DFT results

Task: estimate the r2SCAN meta-GGA result for a (100)-oriented surface of CuMoTi6 (I4/mmm) (4.3 Å film).
Answer: surface energy 1.9 J m⁻²

Q: What does DFT (PBEsol) give for the neutral In vacancy (site 5 of 5) in Al2GaIn5As8 (Pm) (32-atom cell, from the pure elements) (remark: doubtful)?
A: The ΔEf is 3.0 eV.

Task: estimate the r2SCAN meta-GGA result for InAuMg (P-62m).
Answer: unit-cell edge length a 7.781 angstrom and lattice constant c 3.449 angstrom

Q: What does DFT (PBEsol) give for Cu incorporated on the Sn sublattice in SnTa3 (Pm-3n) (1 in 8)?
A: The substitution energy is 1.5 eV.

Task: estimate the r2SCAN+rVV10 result for the neutral Zn vacancy in ZnKSb (P-6m2) (24-atom cell, from the pure elements) (remark: doubtful).
Answer: ΔEf 1.4 eV

Q: What does TPSSh give for a neutral K vacancy (10-fold site) in K2P3 (Fddd) (40-atom cell)?
A: The theoretical widest band gap in the vicinity of the Fermi level is 1.382 eV, the total magnetic moment per cell is 1 μB and the maximum spin magnetic moment on a single atom is 0.093 μB.

Q: What does r2SCAN meta-GGA give for a (010)-oriented surface of In3PSb2 (Cm) (13.4 Å film)?
A: The surface energy is 0.5 J m⁻².

Task: estimate the HSE06 hybrid DFT result for Zn2HgMgTe4 (Fmm2).
Answer: atomic volume 32 Å3/atom